Computed values

With HSE06 (partly with r2SCAN force constants) + T-matrix and Boltzmann transport, we obtain for interstitial Fe in monoclinic ZrO2 [P21/c] (charge +3, 3 unpaired electrons, no free-carrier scattering, 1e20 defects/cm³) (remark: the same calculation in r2SCAN missed its lab check on dopants that give free carriers; the defect's scattering is probably a little low; leaves out scattering by the defect's spin or reorientation; the host's anharmonic force constants fit less well than usual) a mean phonon scattering rate at 1.5 THz due solely to defect-induced IFC changes of 4.5 ns⁻¹, a mean phonon scattering rate at 2 THz due solely to defect-induced IFC changes of 13 ns⁻¹, a mean phonon scattering rate at 3 THz due solely to defect-induced IFC changes of 52 ns⁻¹, a mean phonon scattering rate at 4 THz due solely to defect-induced IFC changes of 120 ns⁻¹, a mean phonon scattering rate at 6 THz due solely to defect-induced IFC changes of 170 ns⁻¹ and a mean phonon scattering rate at 8 THz due solely to defect-induced IFC changes of 180 ns⁻¹.

With r2SCAN + T-matrix and Boltzmann transport, we obtain for Sr replacing Zn in zinc oxide (ZnO) (electrically neutral, 1x10^20 defects/cc) (remark: this method missed its lab check; the longest shear waves are probably too slow) a mean phonon scattering rate at 0.5 THz due solely to defect-induced IFC changes of 0.12 ns⁻¹ and a mean phonon scattering rate at 1 THz due solely to defect-induced IFC changes of 2.0 ns⁻¹.

Calculations on W replacing Ga in corundum-type Ga$_2$O$_3$ (charge state +3, free-carrier scattering neglected, defect concentration 1 × 10²⁰ cm⁻³) with HSE06 (partly with r2SCAN force constants) + T-matrix and Boltzmann transport (remark: the same calculation in r2SCAN missed its lab check on dopants that give free carriers; the defect's scattering is probably a little low) yield a mean phonon scattering rate at 1.5 THz due solely to defect-induced IFC changes of 4.5 ns⁻¹, a mean phonon scattering rate at 2 THz due solely to defect-induced IFC changes of 19 ns⁻¹, a mean phonon scattering rate at 3 THz due solely to defect-induced IFC changes of 140 ns⁻¹, a mean phonon scattering rate at 4 THz due solely to defect-induced IFC changes of 120 ns⁻¹, a mean phonon scattering rate at 6 THz due solely to defect-induced IFC changes of 120 ns⁻¹ and a mean phonon scattering rate at 8 THz due solely to defect-induced IFC changes of 150 ns⁻¹.

Calculations on Sc replacing Al in α-Al$_2$O$_3$ [#167] (q = -1, S = 1/2, n$_{def}$ = 1 × 10²⁰ cm⁻³, no scattering by free electrons or holes) with PBEsol (partly with r2SCAN force constants) + T-matrix and Boltzmann transport (remark: the same calculation in r2SCAN missed its lab check on dopants that give free carriers; the defect's scattering is probably a little low; leaves out scattering by the defect's spin or reorientation; sensitive to a small gap between the defect's levels) yield a mean phonon scattering rate at 2 THz due solely to defect-induced IFC changes of 0.33 ns⁻¹, a mean phonon scattering rate at 3 THz due solely to defect-induced IFC changes of 1.6 ns⁻¹, a mean phonon scattering rate at 4 THz due solely to defect-induced IFC changes of 5.3 ns⁻¹, a mean phonon scattering rate at 6 THz due solely to defect-induced IFC changes of 59 ns⁻¹, a mean phonon scattering rate at 8 THz due solely to defect-induced IFC changes of 95 ns⁻¹ and a mean phonon scattering rate at 12 THz due solely to defect-induced IFC changes of 120 ns⁻¹.

Calculations on Ca on a lattice site in cubic diamond (C) (electrically neutral, 1x10^20 defects/cc) with HSE06 (partly with r2SCAN force constants) + T-matrix and Boltzmann transport (remark: the same calculation in r2SCAN missed its lab check; rough, as its electronic state depends on the k-points) yield a mean phonon scattering rate at 4 THz due solely to defect-induced IFC changes of 0.89 ns⁻¹, a mean phonon scattering rate at 6 THz due solely to defect-induced IFC changes of 5.7 ns⁻¹, a mean phonon scattering rate at 8 THz due solely to defect-induced IFC changes of 29 ns⁻¹, a mean phonon scattering rate at 12 THz due solely to defect-induced IFC changes of 210 ns⁻¹, a mean phonon scattering rate at 16 THz due solely to defect-induced IFC changes of 200 ns⁻¹ and a mean phonon scattering rate at 24 THz due solely to defect-induced IFC changes of 140 ns⁻¹.

With PBEsol (partly with r2SCAN force constants) + T-matrix and Boltzmann transport, we obtain for Re replacing C in 4H-SiC (4H, C(k) site, q = +3, off-center Re, no phonon-carrier scattering, n$_{def}$ = 1×10²⁰ cm⁻³) (remark: the same calculation in r2SCAN missed its lab check on dopants that give free carriers; the defect's scattering is probably a little low; from a small supercell, whose images affect the defect strongly) a mean phonon scattering rate at 2 THz due solely to defect-induced IFC changes of 0.34 ns⁻¹, a mean phonon scattering rate at 3 THz due solely to defect-induced IFC changes of 1.9 ns⁻¹, a mean phonon scattering rate at 4 THz due solely to defect-induced IFC changes of 7.7 ns⁻¹, a mean phonon scattering rate at 6 THz due solely to defect-induced IFC changes of 130 ns⁻¹, a mean phonon scattering rate at 8 THz due solely to defect-induced IFC changes of 160 ns⁻¹ and a mean phonon scattering rate at 12 THz due solely to defect-induced IFC changes of 200 ns⁻¹.

With PBEsol (partly with r2SCAN force constants) + T-matrix and Boltzmann transport, we obtain for interstitial C in zinc-blende BP (electrically neutral, 1x10^20 defects/cc) (remark: the same calculation in r2SCAN missed its lab check; from a small supercell, whose images affect the defect strongly; the force constants are rough) a mean phonon scattering rate at 1.5 THz due solely to defect-induced IFC changes of 1.5 ns⁻¹, a mean phonon scattering rate at 2 THz due solely to defect-induced IFC changes of 6.4 ns⁻¹, a mean phonon scattering rate at 3 THz due solely to defect-induced IFC changes of 110 ns⁻¹, a mean phonon scattering rate at 4 THz due solely to defect-induced IFC changes of 270 ns⁻¹, a mean phonon scattering rate at 6 THz due solely to defect-induced IFC changes of 150 ns⁻¹ and a mean phonon scattering rate at 8 THz due solely to defect-induced IFC changes of 100 ns⁻¹.

With PBEsol (partly with r2SCAN force constants) + T-matrix and Boltzmann transport, we obtain for Y replacing Ga in gallium antimonide (GaSb) (charge state 0, off-center Y resembling a vacancy-interstitial pair, defect density 1e20 cm⁻³) (remark: the same calculation in r2SCAN missed its lab check; from a small supercell, whose images affect the defect strongly; the host's gap nearly or wholly closes in this functional) a mean phonon scattering rate at 0.5 THz due solely to defect-induced IFC changes of 0.47 ns⁻¹, a mean phonon scattering rate at 1 THz due solely to defect-induced IFC changes of 49 ns⁻¹, a mean phonon scattering rate at 1.5 THz due solely to defect-induced IFC changes of 86 ns⁻¹, a mean phonon scattering rate at 2 THz due solely to defect-induced IFC changes of 130 ns⁻¹ and a mean phonon scattering rate at 3 THz due solely to defect-induced IFC changes of 180 ns⁻¹.

Calculations on Sb replacing Ga in gallium nitride (GaN) (q = +1, S = 1/2, n$_{def}$ = 1 × 10²⁰ cm⁻³, no scattering by free electrons or holes) with PBEsol (partly with r2SCAN force constants) + T-matrix and Boltzmann transport (remark: the same calculation in r2SCAN missed its lab check on dopants that give free carriers; the defect's scattering is probably a little low; leaves out scattering by the defect's spin or reorientation) yield a mean phonon scattering rate at 1 THz due solely to defect-induced IFC changes of 0.87 ns⁻¹, a mean phonon scattering rate at 1.5 THz due solely to defect-induced IFC changes of 6.4 ns⁻¹, a mean phonon scattering rate at 2 THz due solely to defect-induced IFC changes of 39 ns⁻¹, a mean phonon scattering rate at 3 THz due solely to defect-induced IFC changes of 170 ns⁻¹, a mean phonon scattering rate at 4 THz due solely to defect-induced IFC changes of 67 ns⁻¹ and a mean phonon scattering rate at 6 THz due solely to defect-induced IFC changes of 36 ns⁻¹.

Calculations on S replacing Ge in zinc-blende Ge$_{0.5}$Si$_{0.5}$ (ordered host, 1×10²⁰ defects per cm³ in charge state 0) with PBEsol (partly with r2SCAN force constants) + T-matrix and Boltzmann transport (remark: the same calculation in r2SCAN missed its lab check; rough, as its electronic state depends on the k-points; the real, disordered material conducts heat much less well; the force constants are rough) yield a mean phonon scattering rate at 0.5 THz due solely to defect-induced IFC changes of 0.42 ns⁻¹, a mean phonon scattering rate at 1 THz due solely to defect-induced IFC changes of 11 ns⁻¹, a mean phonon scattering rate at 1.5 THz due solely to defect-induced IFC changes of 170 ns⁻¹, a mean phonon scattering rate at 2 THz due solely to defect-induced IFC changes of 210 ns⁻¹, a mean phonon scattering rate at 3 THz due solely to defect-induced IFC changes of 79 ns⁻¹ and a mean phonon scattering rate at 4 THz due solely to defect-induced IFC changes of 89 ns⁻¹.

With HSE06 (partly with r2SCAN force constants) + T-matrix and Boltzmann transport, we obtain for Hf replacing Zn in rhombohedral zinc indium gallium oxide (ZnInGaO$_4$) [#160] (ordered model, q = +2, n$_{def}$ = 1×10²⁰ cm⁻³, without phonon-carrier scattering) (remark: the same calculation in r2SCAN missed its lab check on dopants that give free carriers; the defect's scattering is probably a little low; the real, disordered material conducts heat much less well) a mean phonon scattering rate at 0.5 THz due solely to defect-induced IFC changes of 0.0074 ns⁻¹ and a mean phonon scattering rate at 2 THz due solely to defect-induced IFC changes of 6.5 ns⁻¹.

Calculations on interstitial Cu in rutile SnO$_2$ (q = +2, S = 1/2, n$_{def}$ = 1 × 10²⁰ cm⁻³, no scattering by free electrons or holes) with HSE06 (partly with r2SCAN force constants) + T-matrix and Boltzmann transport (remark: the same calculation in r2SCAN missed its lab check on dopants that give free carriers; the defect's scattering is probably a little low; leaves out scattering by the defect's spin or reorientation) yield a mean phonon scattering rate at 1.5 THz due solely to defect-induced IFC changes of 3.7 ns⁻¹, a mean phonon scattering rate at 2 THz due solely to defect-induced IFC changes of 15 ns⁻¹, a mean phonon scattering rate at 3 THz due solely to defect-induced IFC changes of 95 ns⁻¹, a mean phonon scattering rate at 4 THz due solely to defect-induced IFC changes of 81 ns⁻¹, a mean phonon scattering rate at 6 THz due solely to defect-induced IFC changes of 110 ns⁻¹ and a mean phonon scattering rate at 8 THz due solely to defect-induced IFC changes of 120 ns⁻¹.

With PBEsol (partly with r2SCAN force constants) + T-matrix and Boltzmann transport, we obtain for Ti on Ga's site in zinc-blende GaAs [F-43m] (charge -1, 2 unpaired electrons, no free-carrier scattering, 1e20 defects/cm³) (remark: the same calculation in r2SCAN missed its lab check on dopants that give free carriers; the defect's scattering is probably a little low; leaves out scattering by the defect's spin or reorientation; from a small supercell, whose images affect the defect strongly; the force constants are rough; sensitive to a small gap between the defect's levels) a mean phonon scattering rate at 0.5 THz due solely to defect-induced IFC changes of 0.092 ns⁻¹, a mean phonon scattering rate at 1 THz due solely to defect-induced IFC changes of 2.3 ns⁻¹, a mean phonon scattering rate at 1.5 THz due solely to defect-induced IFC changes of 37 ns⁻¹, a mean phonon scattering rate at 2 THz due solely to defect-induced IFC changes of 86 ns⁻¹, a mean phonon scattering rate at 3 THz due solely to defect-induced IFC changes of 46 ns⁻¹ and a mean phonon scattering rate at 4 THz due solely to defect-induced IFC changes of 3.8 ns⁻¹.

Calculations on As replacing Zn in zinc telluride (ZnTe) (charge state +1, free-carrier scattering neglected, defect concentration 1 × 10²⁰ cm⁻³) with r2SCAN + T-matrix and Boltzmann transport (remark: this method missed its lab check on dopants that give free carriers; the defect's scattering is probably a little low) yield a mean phonon scattering rate at 0.5 THz due solely to defect-induced IFC changes of 0.73 ns⁻¹, a mean phonon scattering rate at 1 THz due solely to defect-induced IFC changes of 39 ns⁻¹, a mean phonon scattering rate at 1.5 THz due solely to defect-induced IFC changes of 63 ns⁻¹ and a mean phonon scattering rate at 2 THz due solely to defect-induced IFC changes of 33 ns⁻¹.

Calculations on interstitial Fe in indium nitride (InN) (1 × 10^20 defects per cm^3, each with charge +2 and 4 unpaired electrons, no phonon scattering by free carriers) with PBEsol (partly with r2SCAN force constants) + T-matrix and Boltzmann transport (remark: the same calculation in r2SCAN missed its lab check on dopants that give free carriers; the defect's scattering is probably a little low; leaves out scattering by the defect's spin or reorientation; the host's gap nearly or wholly closes in this functional) yield a mean phonon scattering rate at 0.5 THz due solely to defect-induced IFC changes of 0.013 ns⁻¹, a mean phonon scattering rate at 1 THz due solely to defect-induced IFC changes of 0.27 ns⁻¹, a mean phonon scattering rate at 1.5 THz due solely to defect-induced IFC changes of 2.0 ns⁻¹, a mean phonon scattering rate at 2 THz due solely to defect-induced IFC changes of 13 ns⁻¹, a mean phonon scattering rate at 3 THz due solely to defect-induced IFC changes of 77 ns⁻¹ and a mean phonon scattering rate at 4 THz due solely to defect-induced IFC changes of 76 ns⁻¹.